First-principles data

Task: estimate the HSE06 hybrid DFT result for a Fe-for-In substitution ($\mathrm{Fe_{In}}$) in Cu3Au-type InPt$_{3}$ (1 in 8) (remark: doubtful).
Answer: energy of substitution 0.22 eV

Q: What does DFT (PBEsol) give for a Sn-for-Mg substitution ($\mathrm{Sn_{Mg}}$) in magnesium metagermanate ilmenite (1 in 8)?
A: The energy of substitution is 5.53 eV.

Task: estimate the DFT (PBEsol) result for a Pb-for-Ta substitution ($\mathrm{Pb_{Ta}}$) (site 2 of 2) in ordered Ta$_{0.625}$Nb$_{0.375}$C (P4/mmm, #123) (1 in 10).
Answer: energy of substitution 7.88 eV

Task: estimate the DFT (PBEsol) result for a Br-for-Se substitution ($\mathrm{Br_{Se}}$) (site 1 of 2) in Pd$_{3}$AgSe$_{6}$ (palladium silver selenide) (R3, #146) (1 in 24) (remark: doubtful).
Answer: energy of substitution -0.17 eV

Task: estimate the PET-OMAD-S (machine-learned potential) result for W substituting for Hf (8-fold site) in Hf5In3 (P63/mcm) (1 in 20).
Answer: energy of substitution 1.02 eV

Q: What does optB86b-vdW give for a Mo-for-Sc substitution ($\mathrm{Mo_{Sc}}$) in Sc$_{2}$SbTe (R-3m, #166) (1 in 14) (remark: doubtful: it includes the strain energy of another functional's geometry)?
A: The energy of substitution is 3.85 eV.

Task: estimate the mBEEF result for a Ga-for-Sn substitution ($\mathrm{Ga_{Sn}}$) (next to 4 Si) in ordered Sn$_{0.375}$Ge$_{0.375}$Si$_{0.25}$ (Pmm2, #25) (1 in 12) (remark: doubtful: it includes the strain energy of another functional's geometry).
Answer: energy of substitution -0.16 eV

Task: estimate the r2SCAN+D3(BJ) result for a Ga-for-In substitution ($\mathrm{Ga_{In}}$) in thortveitite-type indium disilicate (1 in 8).
Answer: energy of substitution -0.01 eV

Task: estimate the r2SCAN+rVV10+SOC result for a Zn-for-Al substitution ($\mathrm{Zn_{Al}}$) (5-fold site) in Ti-Co-Cu-Al compound Ti$_{2}$CoCu$_{3}$Al$_{2}$ (Pm, #6) (1 in 8) (remark: doubtful: it includes the strain energy of another functional's geometry).
Answer: energy of substitution 0.60 eV

Task: estimate the rVV10 result for a Cl-for-S substitution ($\mathrm{Cl_{S}}$) (site 1 of 5) in Sn$_{3}$Zr$_{2}$S$_{5}$Se$_{5}$ (P1, #1) (1 in 10).
Answer: energy of substitution -1.19 eV

Q: What does r2SCAN+SOC give for a Sr-for-Ca substitution ($\mathrm{Sr_{Ca}}$) in Ca-Ru-Pd-Ga compound CaRuPd$_{2}$Ga$_{4}$ (R-3m, #166) (1 in 4) (remark: doubtful: it includes the strain energy of another functional's geometry)?
A: The energy of substitution is -0.01 eV.

Task: estimate the DFT-LDA result for Se substituting for As (site 3 of 3) in In8P4As3Sb (P3m1) (1 in 9) (remark: doubtful: it includes the strain energy of another functional's geometry).
Answer: energy of substitution 0.05 eV

Task: estimate the DFT (PBEsol) result for Pd substituting for Li in LiMnBO3 (P-6) (1 in 6) (remark: not the ground state).
Answer: energy of substitution 4.60 eV

Task: estimate the DFT-LDA result for a Se-for-Bi substitution ($\mathrm{Se_{Bi}}$) in Y$_{4}$Sb$_{3}$Bi (Pm-3m, #221) (1 in 4) (remark: doubtful: it includes the strain energy of another functional's geometry).
Answer: energy of substitution -1.99 eV

Q: What does HSE06 hybrid DFT give for a Br-for-Te substitution ($\mathrm{Br_{Te}}$) (site 3 of 6) in Zn$_{3}$CdSTe$_{3}$ (Pm, #6) (1 in 12) (remark: doubtful: it includes the strain energy of another functional's geometry)?
A: The energy of substitution is 0.92 eV.

Task: estimate the MACE-MPA-0 (machine-learned potential) result for Mn substituting for Rh in Ir3Rh2 (I4/mmm) (1 in 10).
Answer: energy of substitution -0.43 eV